β-Si$_{3}$N$_{4}$(0001) covered with NH$_{2}$ (6.0 nm⁻²) and NH (6.0 nm⁻²), band of the umbrella of CH3 bonded to N (2 modes per cell) at the reacting site before the step N-Hf(NH2)(NEtMe)2* + NH3 → N-Hf(NH2)2(NEtMe)* + HNEtMe (earlier: Hf(NEtMe)4 binds at N-H and loses NEtMe as HNEtMe, then NH3 replaces the grafted group's NEtMe with NH2, releasing HNEtMe), 1.5 nm² surface cell by DFT (PBEsol) (remark: such values missed their lab check in r2SCAN+rVV10) => harmonic freq. (intensity-weighted avg.) 1368 1/cm
O interstitial defect in the vicinity of the orthorhombic Hf$_{0.5}$Zr$_{0.5}$O$_{2}$(100)/a-SiO$_{2}$ interface, z = 4.4 Å into a-SiO$_{2}$ (z = 0 at interface 1), nearest bonded atoms 2 Si at q = 0 and 2 Si at q = -2 by TASK (remark: one site in one model; the defect moves or rebonds away from this site; the same calculation in HSE06 missed its lab check) => trap level E$_{t}$(0/-1) referenced to E$_{V}$ of orthorhombic Hf$_{0.5}$Zr$_{0.5}$O$_{2}$ 2.02 eV
silver (space group #225), hafnium replacing silver at the pure edge (1/2)⟨110⟩ dislocation, slip vector 1/2⟨110⟩ on (111), line sense along ⟨112⟩, one defect per 9.9 Å of dislocation length by DFT (PBEsol) => nearest-neighbor distance of Hf at the dislocation core 2.81 angstrom, q_Löwdin(Hf) at the dislocation core -0.25 e, distance r from the core center, most stable site 6.3 angstrom, Voronoi excess volume of its most favourable core site before segregation 5.7 %
the second transition state in the aqueous cleavage of the Si-Si bond of SiH3-SiH3 (a cluster model of silicon) by OH⁻, 2 further explicit waters, etchant at 1 mol/L, associative path; at this point: Si-Si breaks by ωB97M-V/SMD//B3LYP-D4 => Si-Si WBO (bond to leaving group) 0.60, intrinsic atomic orbital partial charge on the central silicon atom 0.77 e, IAO partial charge of the leaving silicon atom -0.02 e
α-cristobalite SiO2(101) with 4.9 single silanols per nm², etch step (*O)3SiCl + HCl(g) + H2O(g) → (*O)2SiCl2 + *OH + H2O(g) (HCl breaking the Si-O back bond, with H2O as the proton's relay), 1.63 nm² cell by transition-state theory on HSE06-D3(BJ)//r2SCAN+rVV10 with a ωB97M-V cluster correction (remark: r2SCAN+rVV10 missed its lab check on barriers; a higher saddle may lie on the way; a lower path may exist; a proton is already shared or passed in the adsorbed state) => base-10 logarithm of the first-order rate constant in s⁻¹ for reaction of the adsorbed reactant at 25 °C -23.9, base-10 logarithm of the first-order rate constant in s⁻¹ for reaction of the adsorbed reactant at 250 °C -7.8, base-10 logarithm of the first-order rate constant in s⁻¹ for reaction of the adsorbed reactant at 600 °C 0.8
3C-gallium phosphide, zirconium incorporated on the gallium sublattice, spin magnetic moments of 1 and 2 μB in charge states 0 and -1, respectively by DD-r2SCAN + one-dimensional multiphonon theory with HSE06 coupling (remark: other routes probably dominate; such values missed their lab check badly, and real capture can be far faster) => direct multiphonon-emission cross section for conduction-band electron capture at room temperature, q = 0 1.2e-18 cm²
hexagonal wurtzite AlN with 8.33% anion-site P doping, stress-free Al$_{48}$P$_{4}$N$_{44}$ supercell, lowest-barrier unconstrained polarization reversal pathway found in 48 f.u. by DFT (LDA) (remark: not checked against measurements) => activation barrier for ferroelectric switching 86.8 meV per formula unit
dissociation of adsorbed Rh(CH$_{2}$CHCH$_{2}$)(CH$_{2}$CHCH) into adsorbed Rh(CH$_{2}$CHCH$_{2}$) and CH$_{2}$CHCH on mixed Al/Rh-terminated RhAl(110) precovered with 11.9 aluminum atoms per nm², supercell area of 1.01 nm² by r2SCAN+rVV10//rev-vdW-DF2 (remark: the same calculation in rev-vdW-DF2 missed its lab check on clean surfaces' barriers; DFT didn't follow the whole path) => forward activation barrier from the adsorbed reactant 0.34 eV, reverse activation energy relative to the separately adsorbed products 1.84 eV
Ni2Al3 (space group P-3m1), P migration by the interstitial mechanism, at rest P takes a site of Al and pushes that atom out, in the slowest direction, along [001] by r2SCAN + harmonic transition-state theory (remark: not checked against measurements; one saddle of the network is mostly a move of host atoms, with an assumed prefactor; most of the impurity would be trapped at vacancies, so a measured diffusivity would be lower) => log10 of the diffusion coefficient in m²/s at 100 °C -43.5, log10 of the diffusion coefficient in m²/s at 400 °C -26.5, log10 of the diffusion coefficient in m²/s at 800 °C -18.7, activation energy for diffusion from the Arrhenius slope at 400 °C 2.81 eV, log₁₀[D₀/(m² s⁻¹)] at 400 °C -5.4
homogeneous gas-phase protolytic reaction between RuOClF$_{3}$ and HCl producing RuOCl$_{2}$F$_{2}$ and HF by ωB97M-V//ωB97X-D3(BJ) (remark: this method missed its lab check on transition metals' reaction enthalpies) => enthalpy change of the reaction at 298 K -36.8 kJ/mol, ΔG$_{rxn}$ (100 °C, 1 bar) -35.7 kJ/mol, ΔG$_{rxn}$ (200 °C, 1 bar) -35.4 kJ/mol, ΔG$_{rxn}$ (300 °C, 1 bar) -35.1 kJ/mol, ΔG$_{rxn}$ (400 °C, 1 bar) -34.9 kJ/mol
As2Se3 (space group C2/m), Re on As's site, on the 4i site with 6 Se neighbours at a mean 2.68 Å by DD-RSH-CAM => nearest-neighbour Re–As distance, charge state -2 2.39 angstrom, off-centre displacement of the Re atom at charge -2 0.57 angstrom
amorphous Ga-Zn oxide (Ga:Zn = 5:1), Ga atom (neighbours O at 1.85, 1.90 and 1.92 Å; H at 1.53 Å; nearest metal Zn at 2.90 Å; 1.53 Å from the defect) at an O vacancy holding two H (charge +2; as one H on metal and a hydroxyl; the missing O was bonded to 3 Ga; nearest metals Ga at 1.6 Å, Ga at 2.6 Å, Ga at 3.0 Å, Ga at 3.3 Å and Ga at 3.3 Å) by DFT (r2SCAN) (remark: such values missed their lab check; a learned potential made the glass) => ⁷¹Ga QCC (C_Q) -33.6 MHz, asymmetry parameter of the nuclear quadrupole interaction 0.55